Computed values

1. V2H (C2/m), r2SCAN structure, axes b < a < c: LAK (remark: the lattice has imaginary phonons at 295 K in one or more functionals) ρλ product (constant mean free path, from the direction-averaged conductivity) 7.05 ×10⁻¹⁶ Ω m²
2. AlVNi$_{2}$ (Fm$\bar{3}$m, cubic): r2SCAN + SOC (remark: not checked against measurements; the lattice has imaginary phonons at 295 K in one or more functionals) ρ₀λ product (constant mean free path approximation) 11.1 ×10⁻¹⁶ Ω m²
3. MgAg2Cd (Fm-3m), r2SCAN structure: HSE06 ρ₀λ product (constant mean free path approximation) 9.33 ×10⁻¹⁶ Ω m²
4. D019 Cd$_{3}$Mg (P6$_{3}$/mmc, hexagonal), cell and coordinates from the r²SCAN meta-GGA: HSE06 (ρ₀λ)_a, constant mean free path 13.8 ×10⁻¹⁶ Ω m², ρλ along the c axis at constant λ 13.3 ×10⁻¹⁶ Ω m², ρλ product (constant mean free path, from the direction-averaged conductivity) 13.6 ×10⁻¹⁶ Ω m²
5. Sn$_{2}$Ni$_{4}$Ca (I4/mcm, tetragonal), cell and coordinates from the r²SCAN meta-GGA: r2SCAN + SOC (ρ₀λ)_a, constant mean free path 21.9 ×10⁻¹⁶ Ω m², ρλ along the c axis at constant λ 11.1 ×10⁻¹⁶ Ω m², ρλ product (constant mean free path, from the direction-averaged conductivity) 16.5 ×10⁻¹⁶ Ω m²
6. Lu2Ir3Si5 (Ibam), r2SCAN structure, axes c < a < b: r2SCAN + SOC (ρ₀λ)_a, constant mean free path 36.8 ×10⁻¹⁶ Ω m², (ρ₀λ)_b, constant mean free path 33.9 ×10⁻¹⁶ Ω m², ρλ along the c axis at constant λ 36.2 ×10⁻¹⁶ Ω m², ρλ product (constant mean free path, from the direction-averaged conductivity) 35.6 ×10⁻¹⁶ Ω m²
7. Zr$_{2}$Sb (I4/mmm, tetragonal), cell and coordinates from the r²SCAN meta-GGA: HSE06 (ρ₀λ)_a, constant mean free path 14.4 ×10⁻¹⁶ Ω m², ρλ along the c axis at constant λ 33.7 ×10⁻¹⁶ Ω m², ρλ product (constant mean free path, from the direction-averaged conductivity) 17.8 ×10⁻¹⁶ Ω m²
8. OsTiGe (Ima2, orthorhombic), r2SCAN-optimized geometry with lattice parameters c < a < b: LAK (ρ₀λ)_a, constant mean free path 30.8 ×10⁻¹⁶ Ω m², (ρ₀λ)_b, constant mean free path 79.3 ×10⁻¹⁶ Ω m², ρλ along the c axis at constant λ 73.5 ×10⁻¹⁶ Ω m², ρλ product (constant mean free path, from the direction-averaged conductivity) 51.1 ×10⁻¹⁶ Ω m²
9. InPd (Pm$\bar{3}$m, cubic): r2SCAN (remark: not checked against measurements) ρ₀λ product (constant mean free path approximation) 9.05 ×10⁻¹⁶ Ω m²
10. AgCuO2 (C2/m), r2SCAN structure, axes b < c < a: r2SCAN + SOC (remark: its Fermi surface is small, so slight doping could change this greatly; it has a gap, or nearly one, in some functional, so may be no metal; the lattice has imaginary phonons at 295 K in one or more functionals) ρλ product (constant mean free path, from the direction-averaged conductivity) 174 ×10⁻¹⁶ Ω m²
11. WAs2 (C2/m), r2SCAN structure, axes b < c < a: PBEsol ρλ product (constant mean free path, from the direction-averaged conductivity) 21.8 ×10⁻¹⁶ Ω m²
12. Ni$_{4}$Y$_{3}$B$_{4}$C$_{3}$ (I4/mmm, tetragonal), cell and coordinates from the r²SCAN meta-GGA: LAK (ρ₀λ)_a, constant mean free path 18.7 ×10⁻¹⁶ Ω m², ρλ along the c axis at constant λ 30.6 ×10⁻¹⁶ Ω m², ρλ product (constant mean free path, from the direction-averaged conductivity) 21.5 ×10⁻¹⁶ Ω m²
13. C15 Pd$_{2}$Sr, cell and coordinates from the r²SCAN meta-GGA: HSE06 ρ₀λ product (constant mean free path approximation) 30.0 ×10⁻¹⁶ Ω m²
14. LiBi (P4/mmm), r2SCAN structure: HSE06 (ρ₀λ)_a, constant mean free path 8.53 ×10⁻¹⁶ Ω m², ρλ along the c axis at constant λ 16.9 ×10⁻¹⁶ Ω m², ρλ product (constant mean free path, from the direction-averaged conductivity) 10.2 ×10⁻¹⁶ Ω m²
15. YTe$_{3}$ (Cmcm, orthorhombic), r²SCAN geometry, a < c < b setting: PBEsol (remark: without dispersion, so weakly bound layers or chains may lie too far apart) (ρ₀λ)_a, constant mean free path 13.9 ×10⁻¹⁶ Ω m², (ρ₀λ)_b, constant mean free path 3350 ×10⁻¹⁶ Ω m², ρλ along the c axis at constant λ 13.9 ×10⁻¹⁶ Ω m², ρλ product (constant mean free path, from the direction-averaged conductivity) 20.9 ×10⁻¹⁶ Ω m²
16. CsCl-type BePd, cell and coordinates from the r²SCAN meta-GGA: r2SCAN (remark: the lattice has imaginary phonons at 295 K in one or more functionals) ρ₀λ product (constant mean free path approximation) 7.97 ×10⁻¹⁶ Ω m²